Computed values

crystal	system	method	remark	result
a Ga vacancy near the interface of Al2O3 on As-terminated In0.5Ga0.5As(001)	2.4 Å into the In0.5Ga0.5As from interface 1, the upper As-terminated (001) face of In0.5Ga0.5As against Al2O3, at a site bonded to 4 As	HSE06	one site in one model; includes a wider rearrangement of the stack; the carrier is trapped on other atoms nearby; not converged with the cell's size; this method missed its lab check	U_eff = E(q+1) + E(q−1) − 2E(q) at q = -2 -0.35 eV
C interstitial near the interface of SiO₂ on both c-plane faces of 4H-SiC (model no. 3)	SiO₂/4H-SiC(0001) Si-face interface 1, 4.8 Å into the amorphous SiO₂, neighbours 1 O, 1 Si at q = +2 and 1 O, 2 Si at q = -2	r2SCAN	one site in one model; includes a wider rearrangement of the stack; the defect moves or rebonds away from this site; its depth differs with its charge; the same calculation in HSE06 missed its lab check	U_eff = E(q+1) + E(q−1) − 2E(q) at q = +1 -0.85 eV; U_eff = E(q+1) + E(q−1) − 2E(q) at q = 0 3.32 eV